{"compound": "cesium hexafluoroaurate(V)", "space_group": "R-3m", "method": "r2SCAN+rVV10", "mean atomic volume [A^3/atom]": 18}
{"compound": "PdIn4 intermetallic", "space_group": "P4/nbm", "system": "(101) surface plane, t_film = 8.5 Å", "method": "DFT-LDA", "remark": "doubtful: it includes the strain energy of another functional's geometry", "E_surf [J/m²]": 0.8}